DFT results

Crystal & Space group & System & Method & Result \\
\hline
InGa4P5 & I-4 & - & PET-OMAD-S (machine-learned potential) & energy of formation -0.36 eV/atom \\
W2IrCo & No. 139 & on the lattice of W2IrRh & r2SCAN meta-GGA & net moment 0.07 μB/atom \\